compound, symmetry, system, functional, result
Hf2 O8 Ti1 W1, Imm2, "(010) surface, 10.1 Å thin film", r2SCAN, average nearest-neighbor distance 1.957 Å; film thickness measured between the outermost atomic centers 9.277 Å; shortest interatomic distance 1.817 Å
I1 Sc1 Te1, Pmmn, "atomically thin sheet, 2 layers thick", HSE06+D3, average nearest-neighbor distance 2.895 Å; distance between the outermost atomic planes 15.20 Å; average interlayer spacing 8.842 Å